Computed values

## NbMo, (110) thin film, ~9 Å thick, outermost Nb replaced by W
HSE results
calculated E$_{g}$: 0.0 eV